Simulation summary

| Crystal | System | Method | Remark | Result |
|---|---|---|---|---|
| aluminum on the silicon site near the interface of SiO2 on polar-face Al0.25Ga0.75N | 3.7 Å into the amorphous SiO2 from interface 1, the metal face, (0001), of Al0.25Ga0.75N against SiO2, at a site bonded to 4 O, Fermi level at the VBM of Al0.25Ga0.75N, against fcc Al and Si | HSE06 | one site in one model; a hybrid's energy for a metal is a doubtful reference; not checked against measurements | E_form(q = -1) 3.14 eV |
| S on O's site near the interface of amorphous SiO2 on monolayer MoS2 | 4.1 Å into the amorphous SiO2 from interface 2, at a site bonded to 2 Si, Fermi level at the VBM of monolayer MoS2, against orthorhombic S8 and O2 molecules | r2SCAN+rVV10 | one site in one model; not checked against measurements | E_form(q = 0) 3.34 eV |
| an O vacancy near the interface of orthorhombic HfO2(100) on amorphous SiO2 | 4.5 Å into the orthorhombic HfO2 from interface 1, at a site bonded to 3 Hf, Fermi level at the VBM of orthorhombic HfO2, against O2 molecules | HISS | one site in one model; a nearby site is lower; a lower state of another sort isn't counted; not checked against measurements | E_form(q = +2) -2.51 eV |
| O vacancy near the SiO2/Si0.75Ge0.25(001) interface, Si0.75Ge0.25 coherently strained to Si | site with bonds to 2 Si in the amorphous SiO2 layer, 4.2 Å from interface 1, EF at the top of the Si0.75Ge0.25 valence band, with respect to O2 molecules | HISS | one site in one model; not checked against measurements | E_form(q = 0) 5.80 eV |
| adsorbed CH2CHCC on Si–Ti-terminated C54-TiSi2(131) (lattice constants ordered a < b < c) | - | optB88-vdW//rev-vdW-DF2 | the same calculation in rev-vdW-DF2 missed its lab check | E_form using CH4 gas and H2 gas as references 3.90 eV |
| germanium vacancy near the interface of SiO2 with the (001) surface of relaxed Si0.25Ge0.75 | 4.7 Å within the Si0.25Ge0.75 at interface 2, 3×Ge + 1×Si bonds at the site, EF = VBM(Si0.25Ge0.75), referenced to Ge | HISS | one site in one model; includes a wider rearrangement of the stack; not converged with the cell's size; not checked against measurements | E_form(q = -1) 4.17 eV; E_form(q = -3) 6.16 eV; E_form(q = -4) 7.69 eV |
| extra O atom at an interstitial site near the amorphous HfO2/amorphous Al2O3 interface | interface 1, 1.8 Å into a-HfO2, bonds to 2 Al + 1 O (q = +2) and to 4 Al (q = -2), Fermi energy at the top of the a-HfO2 valence band, relative to O2 molecules | HISS | one site in one model; its depth differs with its charge; not checked against measurements | E_form(q = +1) -0.14 eV |
| Ir(CO) adsorbed on Ir(100) | - | RPBE//rev-vdW-DF2 | the same calculation in rev-vdW-DF2 missed its lab check | formation energy relative to Ir(s), CH4(g), H2O(g) and H2(g) 1.51 eV |
| atomic N adsorbed on Ru(0001) precovered with 0.6 cymene per nm² | 1.59 nm² cell, cymene: p-cymene | RPBE//rev-vdW-DF2 | the same calculation in rev-vdW-DF2 missed its lab check on clean surfaces | E_form using NH3 gas and H2 gas as references 0.00 eV |
| P adatom on Pt(111) | - | RPBE//rev-vdW-DF2 | the same calculation in rev-vdW-DF2 missed its lab check | E_form using PH3 gas and H2 gas as references -1.87 eV |
| interstitial H near the interface of SiO2 on Si(001) (model 2) | 1.3 Å into the Si from interface 1, bonded to 2 Si at charge +1, bonded to 1 Si at charge -1, Fermi level at the VBM of Si, against H2 molecules | r2SCAN | one site in one model; not checked against measurements | E_form(q = +1) 0.46 eV; E_form(q = 0) 0.75 eV; E_form(q = -1) 1.38 eV |
| interstitial H near the interface of SiO2 on the polar faces of 4H-SiC (model 3) | 3.1 Å into the amorphous SiO2 from interface 1, the Si face, (0001), of 4H-SiC against SiO2, bonded to 1 O at charge +1, bonded to 1 Si at charge -1, Fermi level at the VBM of 4H-SiC, against H2 molecules | HSE06 | one site in one model; not checked against measurements | E_form(q = -1) 3.47 eV |
| Rh(100) with adsorbed Rh(CO)2 | - | rev-vdW-DF2 | this method missed its lab check | formation energy relative to Rh(s), CH4(g), H2O(g) and H2(g) 2.07 eV |
| surface-bound CH3CCHCCH2 on aluminum-terminated Ni2Al3(10-11) | - | optB88-vdW//rev-vdW-DF2 | the same calculation in rev-vdW-DF2 missed its lab check | E_form using CH4 gas and H2 gas as references 4.07 eV |
| CoCl on the Al/Co-terminated (110) surface of CoAl at an initial C2H5 coverage of 5.5 nm⁻² | periodic surface cell of 0.91 square nanometres | RPBE//rev-vdW-DF2 | the same calculation in rev-vdW-DF2 missed its lab check on clean surfaces; the program warned about an electronic state; the search may have missed a lower arrangement of the layer | formation energy relative to Co(s), HCl(g) and H2(g) 0.31 eV; adsorption energy penalty vs. the clean surface (positive = weaker binding) 0.91 eV |
| adsorbed Ta atom on the Si-terminated TaSi2(10-12) surface precovered with 5.2 Cl atoms/nm² | periodic surface cell of 1.53 square nanometres | optB88-vdW//rev-vdW-DF2 | the same calculation in rev-vdW-DF2 missed its lab check on clean surfaces; the surface itself rearranges | formation energy, Ta(s) reference 1.38 eV; adsorption energy penalty vs. the clean surface (positive = weaker binding) 0.43 eV |
| CH2CHCH2 adsorbate on the Si-terminated (011) surface of PtSi (axis setting b < a < c) precovered with 12.7 Pt atoms per nm² | periodic surface cell of 1.58 square nanometres | optB88-vdW//rev-vdW-DF2 | the same calculation in rev-vdW-DF2 missed its lab check on clean surfaces; the surface itself rearranges; the layer rearranges into a lower form than its reference; the layer has a lower arrangement that the search missed; the layer is metastable | E_form using CH4 gas and H2 gas as references 1.95 eV |
| Zn replacing Al near the interface of an amorphous Al2O3 layer on amorphous InGaZn4O7 | 0.9 Å into the amorphous Al2O3 from interface 2, at a site bonded to 5 O, Fermi level at the VBM of amorphous InGaZn4O7, against hcp Zn and fcc Al | HISS | one site in one model; a hybrid's energy for a metal is a doubtful reference; not checked against measurements | E_form(q = 0) 5.82 eV |
| O vacancy near the interfaces of HfO2 over SiO2 on Si(110) | 1.2 Å into the amorphous SiO2 from interface 1, the upper (110) face of Si against SiO2, at a site bonded to 2 Si, Fermi level at the VBM of Si, against O2 molecules | HISS | one site in one model; a charge may be bound only by the small cell; not checked against measurements | E_form(q = -2) 9.57 eV |
| Si-terminated HfSi(210) (lattice constants b < c < a) with adsorbed SiF3 | - | rev-vdW-DF2 | this method missed its lab check | formation energy w.r.t. HF(g) + SiH4(g) + H2(g) -4.77 eV |
| O-precovered Mo(110) (11.4 O per nm²) with adsorbed Mo(C6H6) | periodic surface cell of 1.75 square nanometres | optB88-vdW//rev-vdW-DF2 | the same calculation in rev-vdW-DF2 missed its lab check on clean surfaces; the layer rearranges into a higher form than its reference, and a lower one may exist; the layer has a lower arrangement that the search missed | formation energy relative to Mo(s), CH4(g) and H2(g) 5.92 eV |
| O vacancy near the interface of amorphous HfO2 on monolayer WSe2 | 2.5 Å from interface 1 on the amorphous HfO2 side, site bound to 3 Hf, Fermi energy at the valence band edge of the WSe2 monolayer, chemical potential from molecular O2 | r2SCAN+rVV10 | one site in one model; not checked against measurements | E_form(q = +1) 5.40 eV; E_form(q = 0) 6.75 eV |
| CH3C(C)CH2/RuAl(110) with mixed Al/Ru termination | - | RPBE//rev-vdW-DF2 | the same calculation in rev-vdW-DF2 missed its lab check | E_form using CH4 gas and H2 gas as references 4.32 eV |
| SiH3SiH2 on the Co/Si-terminated (100) facet of CoSi after preadsorption of 1.9 Cp rings per nm² | periodic surface cell of 1.56 square nanometres | optB88-vdW//rev-vdW-DF2 | the same calculation in rev-vdW-DF2 missed its lab check on clean surfaces | E_form using SiH4 gas and H2 gas as references -2.15 eV |
| Al(CH3)2 adsorbed on Al-terminated θ-CuAl2(001) precovered with 2.2 hfac per nm² | 1.83 nm² cell, hfac: hexafluoroacetylacetonate | optB88-vdW//rev-vdW-DF2 | the same calculation in rev-vdW-DF2 missed its lab check on clean surfaces; the layer rearranges into a lower form than its reference; the layer has a lower arrangement that the search missed; the search may have missed a lower arrangement of the layer | formation energy relative to Al(s), CH4(g) and H2(g) 0.52 eV |
| H* on Si-terminated tetragonal WSi2(112) pre-covered with 7.2 H nm⁻² | periodic surface cell of 1.24 square nanometres | optB88-vdW//rev-vdW-DF2 | the same calculation in rev-vdW-DF2 missed its lab check on clean surfaces; the layer rearranges into a higher form than its reference, and a lower one may exist | formation energy w.r.t. H2 gas -0.32 eV; adsorption energy penalty vs. the clean surface (positive = weaker binding) 0.27 eV |
| Cl occupying the oxygen site in underdense a-InGaZnO4 (ρ = 4.75 g cm⁻³) | parent site O, CN = 3: Zn 2.06 Å, In 2.07 Å, In 2.09 Å, Fermi level: CBM, references: ½Cl2, ½O2 | DD-PBE0 | a learned potential made the glass; not checked against measurements; one site in one model; includes a lasting rearrangement of the glass | E_form, charge state +1 1.58 eV |
| SiHCH2CHCH2 on the Ni/Si-terminated NiSi(010) surface (b < a < c setting) | - | rev-vdW-DF2 | this method missed its lab check | formation energy w.r.t. CH4(g) + SiH4(g) + H2(g) 0.74 eV |
| W on Si's site near the interface of SiO2 on Si3N4 | 1.2 Å into the amorphous SiO2 from interface 2, at a site bonded to 1 N + 3 O, Fermi level at the VBM of amorphous Si3N4, against bcc W and Si | HSE06 | one site in one model; includes a wider rearrangement of the stack; not converged with the cell's size; a hybrid's energy for a metal is a doubtful reference; not checked against measurements | E_form(q = -2) 11.44 eV |
| SiCl2F adsorbed on Co/Si-terminated CoSi2(110) | - | rev-vdW-DF2 | this method missed its lab check | formation energy with HF(g), SiH4(g), HCl(g) and H2(g) as reference species -3.84 eV |
| H_O (one H on an O site) in amorphous SnO2 | mean over sites, Fermi level at the conduction band minimum, against ½O2 and ½H2 | HISS | a learned potential made the glass; not checked against measurements; some of its traps are shallow in r2SCAN, and may ionise in a larger cell; at some sites another trap is over 1 eV lower | E_form, charge state -1 4.30 eV |
| ZrBr/ZrSi2(021) (c < a < b setting, Si-terminated) | - | rev-vdW-DF2 | this method missed its lab check | formation energy relative to Zr(s), HBr(g) and H2(g) -2.80 eV |